Relaxed structures from a DFT study of Na on Zn's site in Zn2SnO4 (P4122)

They can include metastable forms and reference structures, such as a clean host or a free molecule. Learned potentials proposed many of the starting structures, and made any amorphous part.

A periodic cell (NaO160Sn40Zn79, charge -1), relaxed in r2SCAN:
280
Lattice="6.133 12.266 -8.6148 6.133 12.266 8.6148 12.266 -6.133 -8.6148" pbc="T T T"
Zn 17.051 6.14 -15.107
O 18.303 7.701 -14.981
O 16.824 3.201 -13.003
O 16.83 6.063 -12.967
O 16.811 9.36 -12.989
Sn 15.333 4.7 -12.923
O 13.828 6.073 -12.864
Zn 18.398 10.885 -12.926
O 13.836 9.346 -12.834
O 19.987 9.346 -12.826
Zn 16.845 7.695 -11.867
Zn 13.644 -0.008 -10.766
Sn 13.698 3.066 -10.771
O 12.323 4.567 -10.822
O 15.191 4.554 -10.85
Zn 13.643 6.134 -10.772
Sn 13.695 9.203 -10.768
Sn 19.833 9.201 -10.764
O 12.32 10.701 -10.817
O 15.188 10.697 -10.846
O 18.461 10.704 -10.817
Zn 19.778 12.268 -10.768
O 12.326 1.566 -10.716
O 15.194 1.581 -10.685
O 12.323 7.7 -10.714
O 15.194 7.717 -10.688
O 18.457 7.702 -10.715
O 18.46 13.835 -10.714
O 21.326 13.843 -10.686
Zn 10.708 4.574 -9.693
Zn 16.841 4.573 -9.696
Zn 10.695 10.722 -9.684
Zn 16.84 10.713 -9.696
O 13.829 0.067 -8.666
O 13.843 2.929 -8.7
O 13.83 6.195 -8.672
O 7.707 9.043 -8.699
O 13.842 9.063 -8.698
O 7.813 12.242 -8.716
O 13.84 12.33 -8.667
O 19.967 12.327 -8.667
O 19.98 15.196 -8.7
Na 12.264 -4.719 -8.616
O 10.703 0.067 -8.564
Zn 12.266 1.379 -8.616
Sn 15.331 1.43 -8.616
O 10.7 6.192 -8.563
O 16.83 6.191 -8.563
Zn 12.264 7.515 -8.616
Zn 18.397 7.509 -8.616
Sn 9.197 7.564 -8.617
Sn 15.332 7.568 -8.62
O 10.732 12.333 -8.554
O 16.839 12.33 -8.563
Zn 12.27 13.651 -8.613
Sn 15.338 13.702 -8.616
Zn 18.404 13.651 -8.615
Sn 21.469 13.699 -8.614
O 10.686 2.931 -8.532
O 10.686 9.06 -8.531
O 16.821 9.063 -8.536
O 16.825 15.198 -8.533
Zn 13.827 -1.567 -7.544
Zn 7.691 4.571 -7.54
Zn 13.82 4.575 -7.543
Zn 7.703 10.711 -7.549
Zn 13.822 10.713 -7.539
Zn 19.959 10.709 -7.534
Zn 19.97 16.857 -7.545
O 15.468 7.714 -6.551
O 9.313 -4.546 -6.531
Sn 10.829 -3.075 -6.458
Zn 10.888 -0.008 -6.465
O 9.335 1.582 -6.545
O 12.204 1.567 -6.515
O 15.47 1.576 -6.546
Sn 10.832 3.066 -6.461
Zn 10.883 6.133 -6.463
Zn 17.021 6.133 -6.463
O 6.074 7.695 -6.512
O 9.339 7.706 -6.545
O 12.206 7.698 -6.515
O 18.34 7.701 -6.516
Sn 4.701 9.202 -6.462
Sn 10.833 9.199 -6.46
Sn 16.965 9.202 -6.467
Zn 10.887 12.267 -6.464
Zn 17.026 12.27 -6.461
O 9.341 13.841 -6.54
O 12.211 13.834 -6.504
O 15.476 13.848 -6.545
O 18.343 13.837 -6.516
O 21.607 13.837 -6.543
Sn 10.828 15.328 -6.462
Sn 16.971 15.337 -6.463
Zn 17.019 18.399 -6.464
O 9.335 -1.562 -6.365
O 12.207 -1.564 -6.406
O 15.466 4.549 -6.385
O 9.336 4.554 -6.379
O 12.203 4.568 -6.411
O 6.088 10.687 -6.403
O 9.345 10.68 -6.367
O 12.21 10.697 -6.405
O 15.47 10.695 -6.384
O 18.339 10.703 -6.412
O 12.206 16.83 -6.405
O 15.47 16.82 -6.377
O 18.342 16.836 -6.41
O 21.592 16.797 -6.365
Zn 7.691 1.557 -5.385
Zn 13.822 1.554 -5.387
Zn 7.69 7.692 -5.385
Zn 13.825 7.692 -5.383
Zn 7.689 13.826 -5.371
Zn 13.828 13.824 -5.386
Zn 19.961 13.829 -5.385
Zn 19.955 19.96 -5.38
O 10.702 -0.051 -4.358
O 4.563 3.209 -4.395
O 10.687 3.208 -4.392
O 16.816 3.201 -4.395
O 4.572 6.076 -4.365
O 10.695 6.074 -4.364
O 16.82 6.069 -4.378
O 10.692 9.332 -4.388
O 16.813 9.347 -4.404
O 10.705 12.203 -4.357
O 16.834 12.209 -4.366
O 10.693 15.471 -4.387
O 16.822 15.471 -4.392
O 10.702 18.34 -4.356
O 16.831 18.338 -4.36
Zn 6.133 -1.38 -4.307
Sn 9.199 -1.425 -4.303
O 13.833 -0.058 -4.25
Zn 6.131 4.749 -4.308
Sn 9.197 4.7 -4.309
Sn 15.327 4.696 -4.314
Zn 12.262 4.758 -4.309
O 7.696 6.072 -4.254
O 13.827 6.072 -4.26
Sn 9.205 10.827 -4.302
Sn 15.332 10.834 -4.311
Zn 6.137 10.9 -4.316
Zn 12.27 10.886 -4.307
Zn 18.402 10.885 -4.303
O 13.835 12.209 -4.256
O 19.965 12.214 -4.258
Sn 9.202 16.967 -4.303
Zn 12.265 17.015 -4.309
Sn 15.333 16.965 -4.307
Zn 18.4 17.023 -4.31
O 13.831 18.335 -4.256
O 7.696 -0.054 -4.248
O 7.713 3.205 -4.226
O 13.837 3.202 -4.23
O 7.715 9.333 -4.22
O 13.842 9.339 -4.227
O 19.987 9.358 -4.241
O 7.713 12.201 -4.237
O 13.847 15.469 -4.223
O 19.974 15.472 -4.222
Zn 4.578 1.557 -3.234
Zn 10.71 1.562 -3.232
Zn 4.574 7.692 -3.232
Zn 10.705 7.689 -3.229
Zn 16.842 7.693 -3.244
Zn 10.709 13.822 -3.232
Zn 16.844 13.821 -3.233
Zn 10.709 19.961 -3.227
Zn 16.838 19.958 -3.231
O 2.93 4.569 -2.25
Sn 7.566 3.067 -2.154
Sn 13.7 3.068 -2.156
O 15.187 4.55 -2.249
O 6.19 4.564 -2.206
O 9.06 4.556 -2.239
O 12.322 4.566 -2.214
Zn 7.505 6.129 -2.153
Zn 13.646 6.134 -2.151
O 18.496 7.698 -2.25
Sn 7.564 9.198 -2.154
Sn 13.703 9.195 -2.153
Sn 19.836 9.188 -2.157
O 6.194 10.699 -2.206
O 9.065 10.68 -2.231
O 12.327 10.698 -2.208
O 15.19 10.693 -2.243
O 18.458 10.701 -2.208
Zn 7.51 12.267 -2.154
Zn 13.651 12.26 -2.153
Sn 13.7 15.328 -2.154
O 9.064 16.824 -2.23
O 12.327 16.827 -2.207
O 15.194 16.817 -2.237
Zn 13.642 18.396 -2.154
Sn 13.699 21.466 -2.154
Zn 7.508 0 -2.15
O 2.953 1.585 -2.084
O 6.201 1.566 -2.107
O 9.066 1.583 -2.07
O 6.19 7.697 -2.098
O 9.056 7.706 -2.069
O 12.322 7.699 -2.112
O 15.192 7.708 -2.075
O 9.064 13.845 -2.065
O 12.328 13.826 -2.1
O 15.197 13.844 -2.071
O 12.328 19.959 -2.103
O 15.192 19.966 -2.074
Zn 4.561 4.559 -1.076
Zn 10.71 4.579 -1.08
Zn 16.831 4.58 -1.066
Zn 10.713 10.704 -1.075
Zn 16.839 10.699 -1.069
Zn 10.71 16.838 -1.074
O 7.719 2.93 -0.084
O 1.67 2.981 -0.108
O 7.695 6.189 -0.052
O 13.799 6.201 -0.061
O 7.706 9.058 -0.083
O 13.816 9.051 -0.087
O 7.698 12.323 -0.054
O 13.835 12.32 -0.053
O 7.711 15.194 -0.08
O 13.844 15.189 -0.085
O 13.833 18.451 -0.055
Sn 3.063 1.426 -0.008
Zn 6.128 7.505 -0.001
Zn 12.261 7.518 -0.002
Sn 9.193 7.564 0.001
Sn 15.335 7.559 0.009
Zn 12.269 13.636 0.001
Sn 9.198 13.696 0.004
Sn 15.334 13.696 0
Zn 12.267 19.776 0
O 4.583 2.919 0.086
O 16.717 6.109 0.103
O 4.564 6.187 0.051
O 10.692 6.193 0.052
O 4.554 9.059 0.082
O 10.681 9.058 0.084
O 16.728 9.115 0.108
O 10.699 12.323 0.055
O 10.69 15.188 0.084
O 10.702 18.454 0.051
O 10.694 21.311 0.084
Zn 7.688 4.572 1.079
Zn 7.69 10.706 1.08
Zn 13.836 10.691 1.074
O 6.07 7.694 2.099
O 9.334 7.71 2.07
O 12.198 7.697 2.108
O 9.336 13.843 2.072
O 12.208 13.831 2.097
O 3.211 4.559 2.244
Zn 4.751 6.128 2.153
Sn 4.699 9.197 2.153
Sn 10.833 9.199 2.155
O 6.071 10.697 2.204
O 9.338 10.684 2.235
O 12.209 10.697 2.203
Zn 10.891 12.262 2.155
Sn 10.832 15.33 2.154
O 9.344 16.825 2.231
O 12.209 16.828 2.204
Zn 10.891 18.398 2.152
Zn 7.688 7.689 3.232
Zn 7.684 13.824 3.252
O 10.688 9.334 4.222
O 10.705 12.203 4.248
Sn 9.199 10.831 4.309
Zn 6.13 10.899 4.314
Sn 9.201 16.972 4.303
O 7.707 9.332 4.388
O 7.703 12.194 4.353
O 6.178 10.684 6.402
O 9.072 10.662 6.365
Zn 7.482 12.269 6.494

A periodic cell (NaO160Sn40Zn79, charge +1), relaxed in r2SCAN with forces of up to 0.13 eV/Å left:
280
Lattice="6.133 12.266 -8.6148 6.133 12.266 8.6148 12.266 -6.133 -8.6148" pbc="T T T"
O 18.303 7.72 -14.89
Zn 17.058 6.208 -14.845
O 16.832 3.209 -13.023
O 16.799 9.351 -12.983
Sn 15.33 4.679 -12.908
O 16.831 6.046 -12.859
O 13.846 6.067 -12.882
O 13.855 9.318 -12.851
Zn 18.4 10.893 -12.91
O 19.99 9.35 -12.815
Zn 16.851 7.718 -11.809
Zn 13.631 0.023 -10.785
Sn 13.691 3.06 -10.771
O 15.184 4.539 -10.844
O 12.324 4.561 -10.835
Zn 13.645 6.127 -10.772
Sn 13.701 9.19 -10.775
Sn 19.841 9.205 -10.751
O 12.328 10.689 -10.831
O 15.187 10.685 -10.844
O 18.46 10.7 -10.814
Zn 19.779 12.265 -10.767
O 12.317 1.555 -10.728
O 15.193 1.576 -10.701
O 12.33 7.689 -10.72
O 15.193 7.706 -10.68
O 18.473 7.701 -10.702
O 18.453 13.824 -10.716
O 21.33 13.85 -10.69
Zn 10.708 4.569 -9.699
Zn 16.837 4.568 -9.693
Zn 10.715 10.687 -9.691
Zn 16.838 10.704 -9.69
O 13.832 0.051 -8.697
O 13.836 2.91 -8.707
O 13.828 6.186 -8.675
O 7.712 9.029 -8.72
O 13.841 9.056 -8.7
O 7.812 12.241 -8.701
O 13.844 12.317 -8.668
O 19.967 12.328 -8.665
O 19.98 15.207 -8.71
O 10.701 0.068 -8.565
Zn 12.266 1.384 -8.614
Sn 15.338 1.425 -8.63
O 10.706 6.178 -8.562
O 16.83 6.189 -8.565
Sn 9.203 7.543 -8.613
Zn 12.264 7.506 -8.62
Zn 18.399 7.503 -8.611
Sn 15.325 7.561 -8.613
O 10.749 12.31 -8.567
O 16.842 12.315 -8.553
Zn 12.29 13.64 -8.604
Zn 18.401 13.642 -8.618
Sn 15.343 13.69 -8.616
Sn 21.46 13.706 -8.621
O 22.94 15.231 -8.557
O 10.688 2.925 -8.535
O 10.685 9.045 -8.533
O 16.822 9.052 -8.532
O 16.831 15.186 -8.537
Na 12.403 -4.639 -8.396
Zn 13.807 4.564 -7.558
Zn 13.841 -1.52 -7.504
Zn 7.687 4.562 -7.535
Zn 7.712 10.677 -7.55
Zn 13.825 10.699 -7.541
Zn 19.945 10.709 -7.54
Zn 19.986 16.856 -7.548
O 9.413 -4.641 -6.625
O 15.469 1.557 -6.56
O 21.611 13.877 -6.555
Zn 10.882 0.003 -6.459
O 9.338 1.571 -6.546
O 12.205 1.56 -6.523
Sn 10.832 3.062 -6.464
Zn 10.884 6.124 -6.466
Zn 17.023 6.11 -6.49
O 6.078 7.735 -6.534
O 9.336 7.701 -6.545
O 12.2 7.69 -6.523
O 15.467 7.706 -6.543
O 18.341 7.689 -6.501
Sn 4.709 9.235 -6.485
Sn 10.831 9.19 -6.463
Sn 16.965 9.189 -6.467
O 6.05 10.769 -6.454
Zn 10.897 12.256 -6.458
O 9.342 13.833 -6.535
O 12.212 13.823 -6.509
O 15.486 13.837 -6.545
O 18.345 13.821 -6.515
Sn 10.838 15.322 -6.457
Sn 16.98 15.331 -6.469
Zn 17.039 18.393 -6.467
Sn 10.836 -3.047 -6.436
O 9.324 -1.59 -6.366
O 12.213 -1.553 -6.401
O 9.333 4.545 -6.381
O 15.462 4.521 -6.42
O 12.203 4.561 -6.413
O 9.339 10.674 -6.37
O 12.206 10.691 -6.414
O 15.477 10.678 -6.373
O 18.344 10.682 -6.384
Zn 17.026 12.257 -6.45
O 12.212 16.821 -6.416
O 15.486 16.815 -6.387
O 18.365 16.828 -6.424
O 21.648 16.887 -6.388
Zn 13.823 1.538 -5.398
Zn 7.691 1.553 -5.386
Zn 7.691 7.686 -5.389
Zn 13.806 7.693 -5.398
Zn 13.834 13.826 -5.391
Zn 19.961 13.817 -5.394
Zn 19.986 19.94 -5.407
Zn 7.731 13.824 -5.314
O 10.697 -0.06 -4.364
O 4.538 3.207 -4.388
O 10.685 3.201 -4.394
O 16.803 3.18 -4.412
Sn 15.295 4.659 -4.365
O 16.805 6.022 -4.423
O 4.575 6.089 -4.384
O 10.694 6.068 -4.369
O 10.69 9.33 -4.391
O 16.81 9.305 -4.382
O 10.692 12.208 -4.365
O 10.693 15.464 -4.388
O 16.833 15.464 -4.4
O 10.712 18.329 -4.365
O 16.846 18.331 -4.376
Zn 6.129 -1.386 -4.307
Sn 9.19 -1.426 -4.296
Sn 9.195 4.694 -4.314
Zn 6.137 4.754 -4.31
Zn 12.253 4.754 -4.314
O 7.698 6.071 -4.259
O 13.827 6.068 -4.276
Sn 9.206 10.819 -4.299
Sn 15.32 10.827 -4.31
Zn 18.397 10.844 -4.292
Zn 6.144 10.857 -4.276
Zn 12.262 10.908 -4.328
O 13.835 12.212 -4.259
O 16.846 12.173 -4.341
Sn 9.212 16.963 -4.294
Zn 12.275 17.009 -4.315
Sn 15.342 16.958 -4.316
Zn 18.406 17.019 -4.319
O 13.84 18.327 -4.262
O 7.688 -0.061 -4.249
O 13.84 -0.064 -4.25
O 7.706 3.201 -4.228
O 13.812 3.184 -4.244
O 7.702 9.332 -4.222
O 13.816 9.349 -4.239
O 7.701 12.182 -4.232
O 19.952 12.191 -4.249
O 13.851 15.467 -4.229
O 19.983 15.459 -4.232
O 19.974 9.311 -4.147
Zn 16.616 7.63 -3.355
Zn 4.58 1.553 -3.243
Zn 10.704 1.555 -3.237
Zn 4.585 7.695 -3.234
Zn 10.69 7.68 -3.238
Zn 10.708 13.82 -3.224
Zn 16.83 13.818 -3.244
Zn 10.713 19.94 -3.242
Zn 16.859 19.948 -3.247
O 15.174 4.537 -2.292
Sn 7.575 3.055 -2.158
Sn 13.684 3.058 -2.17
O 9.067 4.546 -2.243
O 3.007 4.624 -2.248
O 6.209 4.561 -2.215
O 12.329 4.574 -2.21
Zn 7.523 6.127 -2.156
Zn 13.632 6.144 -2.178
Sn 13.618 9.229 -2.17
O 18.466 10.607 -2.179
O 6.198 10.686 -2.186
O 9.06 10.675 -2.23
O 12.287 10.737 -2.218
O 15.172 10.685 -2.243
Zn 13.645 12.275 -2.159
Sn 13.699 15.325 -2.159
O 9.067 16.83 -2.222
O 12.322 16.821 -2.21
O 15.198 16.809 -2.245
Zn 13.648 18.368 -2.153
Sn 13.743 21.395 -2.19
Zn 7.503 -0.008 -2.146
O 2.858 1.555 -2.077
O 6.183 1.566 -2.104
O 9.061 1.566 -2.072
Sn 1.596 3.177 -2.081
O 6.195 7.688 -2.1
O 9.059 7.699 -2.071
O 12.288 7.696 -2.087
O 15.074 7.759 -2.137
Sn 7.57 9.188 -2.143
Zn 7.517 12.258 -2.139
O 9.064 13.845 -2.058
O 12.324 13.83 -2.097
O 15.195 13.84 -2.075
O 12.33 19.931 -2.109
O 15.219 19.927 -2.076
O 17.847 7.15 -1.822
Zn 16.851 4.425 -1.268
Zn 10.71 4.569 -1.083
Zn 10.688 10.714 -1.06
Zn 16.808 10.728 -1.074
Zn 10.714 16.845 -1.069
Zn 4.64 4.572 -1.043
O 17.026 6.413 -0.772
O 7.72 2.918 -0.087
O 1.704 2.984 -0.081
O 7.72 6.182 -0.055
O 13.967 6.202 -0.078
Sn 15.375 7.664 -0.093
O 7.723 9.044 -0.077
O 13.829 9.077 -0.096
O 13.833 12.326 -0.056
O 7.709 15.193 -0.069
O 13.84 15.189 -0.087
O 13.832 18.44 -0.053
Sn 3.101 1.385 0.016
O 10.736 6.189 0.049
Zn 6.149 7.498 0.001
Zn 12.307 7.497 0.006
Sn 9.223 7.557 -0.004
O 7.701 12.321 -0.045
Zn 12.265 13.644 0.001
Sn 9.197 13.699 0.013
Sn 15.33 13.703 -0.003
Zn 12.277 19.771 -0.011
O 4.576 2.903 0.079
O 4.576 6.188 0.058
O 4.561 9.046 0.07
O 10.695 9.063 0.087
O 16.787 9.136 0.114
O 10.697 12.329 0.067
O 10.683 15.196 0.09
O 10.701 18.473 0.059
Zn 7.702 4.566 1.076
Zn 7.7 10.694 1.071
Zn 13.818 10.718 1.078
O 6.081 7.683 2.092
O 9.361 7.696 2.066
O 12.236 7.697 2.084
Sn 4.703 9.177 2.137
O 9.326 13.847 2.088
O 12.203 13.832 2.106
Zn 10.903 18.422 2.145
O 3.216 4.55 2.246
Zn 4.761 6.123 2.154
Sn 10.84 9.194 2.153
O 6.079 10.681 2.2
O 9.337 10.693 2.244
O 12.206 10.701 2.212
Zn 10.887 12.265 2.159
Sn 10.832 15.33 2.153
O 9.327 16.818 2.236
O 12.197 16.837 2.209
Zn 7.705 7.668 3.21
Zn 7.685 13.804 3.253
O 10.696 9.335 4.218
Sn 9.191 10.832 4.311
Zn 6.133 10.859 4.285
O 10.687 12.207 4.259
Sn 9.211 16.989 4.288
O 7.734 9.313 4.36
O 7.671 12.217 4.44
O 6.227 10.594 6.338
O 9.079 10.642 6.369
Zn 7.483 12.173 6.554

A periodic cell (NaO64Sn16Zn31, charge +1), relaxed in HSE06 with forces of up to 0.21 eV/Å left:
112
Lattice="6.133 6.133 -8.6148 6.133 -6.133 -8.6148 -6.133 6.133 -8.6148" pbc="T T T"
O 6.023 4.648 -23.69
Zn 4.788 6.237 -23.47
O 4.541 3.226 -21.647
O 7.678 3.23 -21.461
Sn 3.071 4.698 -21.536
Zn 6.148 4.763 -21.529
O 4.557 6.061 -21.498
O 3.003 4.61 -19.467
O 8.938 1.634 -19.358
Sn 7.507 3.1 -19.394
O 6.192 4.607 -19.428
O 2.848 1.558 -19.292
O 6.153 1.591 -19.335
Sn 1.609 3.176 -19.299
O 2.948 7.689 -19.281
Zn 4.623 4.596 -18.247
O 7.838 0.09 -17.301
Sn 9.239 1.545 -17.324
O 1.715 2.981 -17.312
O 7.701 2.95 -17.331
O 1.572 6.202 -17.292
O 1.578 9.042 -17.336
O 4.638 0.06 -17.175
Sn 3.119 1.396 -17.213
Zn 6.186 1.375 -17.22
O 4.569 6.218 -17.151
Zn 0.007 7.532 -17.23
Sn 3.065 7.571 -17.217
O 4.581 2.906 -17.14
Na 0.143 1.509 -17.002
Zn 1.555 4.611 -16.127
O 9.412 1.505 -15.252
O 3.229 1.554 -15.159
O 3.196 7.723 -15.163
Zn 4.78 -0.018 -15.053
O 6.088 1.555 -15.129
Sn 4.705 3.046 -15.082
Sn -1.453 3.111 -15.05
Zn 4.761 6.121 -15.085
Zn -1.397 6.17 -15.072
O -0.087 7.754 -15.139
Sn -1.442 9.252 -15.101
O 3.224 -1.598 -14.961
O 9.357 -1.518 -14.982
O 3.205 4.519 -15.006
O 6.066 4.544 -15.023
O -0.085 4.6 -15.025
O -0.114 1.622 -14.892
Zn 7.713 1.529 -14.023
Zn 1.592 1.563 -13.952
Zn 1.535 7.7 -14.01
O 4.543 -2.965 -13.003
O -1.611 3.24 -12.995
O 4.535 3.179 -13.029
Sn 3.036 4.665 -12.968
O 4.533 6.02 -13.028
O -1.602 6.086 -12.98
Sn 3.067 -1.452 -12.908
Zn 6.139 -1.438 -12.897
O 1.589 -0.075 -12.859
O 4.587 -0.113 -12.947
O 7.702 -0.093 -12.863
O 7.749 3.166 -12.856
Zn 6.127 4.725 -12.935
Zn -0.024 4.767 -12.914
O 1.564 6.067 -12.895
O 1.564 3.213 -12.825
O 7.724 -2.956 -12.745
Zn 4.352 7.628 -11.956
Zn 4.578 1.539 -11.856
Zn -1.571 7.698 -11.872
Zn -1.534 1.6 -11.821
O 2.917 -1.583 -10.859
O -3.197 4.52 -10.86
O 2.915 4.55 -10.909
O 6.234 4.459 -10.884
O 6.218 -1.673 -10.778
Zn 1.408 0.025 -10.765
Zn 7.514 0.01 -10.77
Sn 7.616 3.008 -10.798
Sn 1.436 3.085 -10.766
O 0.074 4.583 -10.816
Zn 1.366 6.158 -10.79
O 6.209 1.541 -10.727
O 0.083 1.59 -10.705
O 2.936 1.609 -10.671
Zn 4.586 4.442 -9.876
Zn 4.548 -1.517 -9.674
Zn -1.554 4.568 -9.686
O 4.754 6.439 -9.387
O 1.577 0.095 -8.66
O 1.585 2.96 -8.707
O -4.43 6.12 -8.682
O 4.556 0.114 -8.561
Zn 0.005 1.403 -8.608
Sn 3.058 1.472 -8.612
O 4.494 -3.11 -8.485
O -1.584 2.924 -8.513
O 4.53 2.982 -8.54
Zn 1.553 -1.535 -7.542
Zn -4.553 4.555 -7.536
Zn 1.565 4.605 -7.544
O 3.196 1.637 -6.553
O -0.062 1.57 -6.494
Sn -1.433 3.056 -6.46
O -0.046 4.539 -6.388
O 3.175 -1.568 -6.345
Zn 1.555 1.54 -5.362
Sn 3.041 -1.418 -4.291
O 1.532 -0.053 -4.176
Zn 1.348 -0.095 -2.037
O -0.576 1.002 -1.792

A periodic cell (NaO64Sn16Zn31, charge -1), relaxed in HSE06 with forces of up to 0.14 eV/Å left:
112
Lattice="6.133 6.133 -8.6148 6.133 -6.133 -8.6148 -6.133 6.133 -8.6148" pbc="T T T"
Zn 4.773 6.143 -23.724
O 4.555 3.206 -21.636
O 4.559 6.055 -21.585
Zn 6.132 4.754 -21.544
O 7.723 3.203 -21.446
O 2.935 4.561 -19.49
O 6.21 1.578 -19.353
Sn 7.576 3.064 -19.383
O 6.208 4.559 -19.435
O 2.956 1.598 -19.304
O 9.064 1.588 -19.296
O 2.934 7.718 -19.293
Zn 4.572 4.568 -18.311
O 7.676 0.084 -17.286
O 7.694 2.93 -17.328
O 1.681 2.987 -17.349
O 1.574 6.212 -17.28
O 1.584 9.05 -17.326
O 4.587 0.084 -17.177
Sn 3.067 1.437 -17.239
Zn 6.132 1.406 -17.231
Sn 9.197 1.436 -17.224
O 4.559 6.206 -17.184
Sn 3.067 7.574 -17.235
O 10.573 -0.009 -17.137
O 4.571 2.93 -17.134
Zn 1.555 4.571 -16.165
Zn 7.692 4.568 -16.151
O 3.199 1.587 -15.167
O 9.309 1.597 -15.158
O 3.202 7.721 -15.174
Zn 4.749 0.004 -15.084
O 6.053 1.578 -15.109
Sn -1.447 3.061 -15.074
Sn 4.685 3.065 -15.079
Zn -1.389 6.127 -15.079
Zn 4.746 6.131 -15.079
O -0.077 7.704 -15.125
Sn -1.442 9.201 -15.078
O 3.21 -1.585 -14.982
O -0.112 1.578 -14.976
O -0.074 4.562 -15.031
O 3.203 4.551 -14.983
O 6.055 4.558 -15.027
O -0.063 10.681 -15.028
Zn 1.547 1.558 -13.987
Zn 7.683 1.559 -13.995
Zn 1.551 7.688 -14
O 4.545 -2.923 -13.026
O 4.561 -0.073 -12.972
O -1.597 3.222 -13.003
O 4.542 3.202 -13.016
O -1.573 6.064 -12.976
O 4.551 6.056 -12.984
Sn 3.07 -1.44 -12.925
Zn 6.137 -1.387 -12.92
Sn 9.202 -1.434 -12.929
O 1.581 -0.077 -12.864
O 7.704 -0.069 -12.872
Zn -0.006 4.746 -12.928
Sn 3.063 4.693 -12.926
Zn 6.132 4.754 -12.919
O 1.571 6.06 -12.875
O 7.728 -2.911 -12.844
O 1.586 3.21 -12.819
O 7.709 3.206 -12.826
Zn -1.552 1.559 -11.866
Zn -1.552 7.692 -11.853
Zn 4.581 1.555 -11.847
O 2.927 -1.583 -10.867
O -3.197 4.531 -10.868
O 2.92 4.547 -10.869
Sn 7.578 -3.074 -10.772
O 6.205 -1.571 -10.817
Zn 1.384 -0.002 -10.768
Zn 7.52 -0.006 -10.769
Sn 1.437 3.067 -10.763
Sn 7.572 3.068 -10.769
O 6.193 4.548 -10.819
O 0.071 4.558 -10.818
Zn 1.381 6.137 -10.764
O 0.073 1.574 -10.72
O 2.929 1.587 -10.673
O 6.208 1.571 -10.723
Zn 4.575 -1.561 -9.684
Zn -1.563 4.599 -9.689
Zn 4.565 4.584 -9.681
O 1.572 0.073 -8.664
O 1.583 2.933 -8.706
O -4.442 6.124 -8.711
Na 6.132 -4.713 -8.615
O 4.556 0.08 -8.568
Zn -0.001 1.384 -8.616
Sn 3.062 1.442 -8.613
Zn 6.132 1.386 -8.616
O 4.449 -3.145 -8.498
O -1.585 2.933 -8.525
O 4.548 2.917 -8.521
Zn -4.568 4.584 -7.552
Zn 1.561 4.6 -7.544
O 3.197 1.585 -6.555
O -0.076 1.575 -6.512
Sn -1.439 3.07 -6.466
O 3.196 -1.572 -6.357
O 3.196 4.532 -6.364
O -0.072 4.559 -6.415
Zn 1.55 1.559 -5.366
Sn 3.062 -1.433 -4.304
O 1.572 -0.078 -4.262
Zn -1.549 1.558 -3.245
O 0.109 1.577 -2.255
Zn 1.357 0.01 -2.123

A periodic cell (NaO64Sn16Zn31, net moment 1 μB), relaxed in HSE06 with forces of up to 0.10 eV/Å left:
112
Lattice="6.133 6.133 -8.6148 6.133 -6.133 -8.6148 -6.133 6.133 -8.6148" pbc="T T T"
Zn 4.778 6.144 -23.724
O 4.56 3.215 -21.639
O 4.566 6.061 -21.59
O 7.726 3.2 -21.45
Zn 6.139 4.757 -21.544
O 2.95 4.575 -19.489
Sn 7.587 3.068 -19.387
O 6.213 4.559 -19.437
O 2.976 1.6 -19.306
O 6.222 1.575 -19.35
O 9.087 1.59 -19.29
O 2.933 7.752 -19.297
Zn 4.592 4.582 -18.311
O 1.68 2.977 -17.355
O 7.676 0.085 -17.285
O 7.698 2.926 -17.328
O 1.571 6.207 -17.292
O 1.573 9.051 -17.325
O 4.584 0.093 -17.172
Zn 6.144 1.412 -17.225
Sn 9.201 1.435 -17.214
Sn 3.089 1.462 -17.242
O 4.559 6.21 -17.181
Sn 3.064 7.574 -17.241
O 10.579 -0.004 -17.133
O 4.581 2.941 -17.129
Zn 1.551 4.574 -16.161
Zn 7.682 4.565 -16.161
Zn 1.562 10.689 -16.166
O 3.191 1.584 -15.178
O 3.202 7.719 -15.178
Zn 4.756 0.003 -15.075
O 6.052 1.581 -15.104
O 9.306 1.603 -15.149
Sn -1.449 3.059 -15.073
Sn 4.686 3.069 -15.066
Zn -1.391 6.132 -15.077
Zn 4.74 6.129 -15.079
O -0.079 7.703 -15.122
Sn -1.442 9.203 -15.083
O 3.204 -1.584 -14.988
O 9.328 -1.6 -14.979
O -0.112 1.581 -14.981
O 3.199 4.548 -14.983
O -0.082 4.563 -15.027
O 6.064 4.564 -15.001
O -0.057 10.687 -15.039
Zn 1.541 1.558 -13.98
Zn 7.681 1.558 -13.99
Zn 1.551 7.688 -14.002
O 4.55 -2.937 -13.021
O 4.564 -0.081 -12.972
O -1.604 3.223 -12.992
O 4.533 3.194 -13.007
O 4.548 6.045 -12.98
O -1.588 6.064 -12.97
Sn 3.069 -1.445 -12.925
Zn 6.137 -1.394 -12.922
Sn 9.208 -1.42 -12.934
O 1.584 -0.076 -12.866
O 7.699 -0.067 -12.861
Sn -3.063 4.685 -12.925
Sn 3.049 4.686 -12.924
Zn 6.099 4.722 -12.9
Zn -0.006 4.752 -12.925
O 1.566 6.063 -12.873
O 7.736 -2.911 -12.833
O 1.574 3.209 -12.82
O 7.706 3.224 -12.814
Zn -1.546 1.552 -11.861
Zn -1.522 7.703 -11.866
Zn 4.566 7.669 -11.879
Zn 4.561 1.541 -11.843
O 2.934 -1.582 -10.866
O 2.913 4.55 -10.865
Sn 7.627 -3.058 -10.772
O 6.204 -1.618 -10.813
Zn 1.387 -0.002 -10.77
Zn 7.507 -0.014 -10.768
Sn 1.43 3.068 -10.763
Sn 7.542 3.052 -10.76
O -3.245 4.608 -10.85
O 0.057 4.561 -10.817
O 6.19 4.553 -10.811
Zn 1.384 6.132 -10.76
O 0.069 1.571 -10.717
O 2.921 1.585 -10.67
O 6.193 1.553 -10.722
Zn 4.565 -1.562 -9.676
Zn -1.543 4.604 -9.666
Zn 4.553 4.585 -9.674
O -4.445 6.122 -8.767
O 1.567 0.069 -8.662
O 1.577 2.93 -8.703
Na 6.134 -4.712 -8.615
O 4.552 0.072 -8.561
Zn 0 1.382 -8.617
Sn 3.059 1.438 -8.608
Zn 6.124 1.373 -8.607
O 4.46 -3.15 -8.495
O -1.592 2.939 -8.526
O 4.545 2.913 -8.523
Zn 1.563 4.596 -7.546
O -0.076 1.569 -6.504
O 3.191 1.582 -6.544
Sn -1.442 3.069 -6.467
O -0.071 4.557 -6.413
O 3.178 -1.564 -6.347
Zn 1.547 1.601 -5.384
O 1.553 -0.045 -4.19
O 0.165 1.515 -2.27
Zn 1.448 -0.018 -2.149
